Calculated properties

formula	symmetry	system	method	ΔE_sub [eV]
c-BAs	-	Fe atom occupying a B lattice site, 1/27 substitution	PBEsol	2.3
Cd2SnSi2O8	#12	F atom occupying an O lattice site (site 2 of 4), 1/16 substitution	r²SCAN	1.4
Ba2TiSnO6	#25	As atom occupying an O lattice site (site 1 of 5), 1/24 substitution	r2SCAN+rVV10	8.4
SiGe	#59	Ga atom occupying a Si lattice site, 1/16 substitution	HSE06	0.5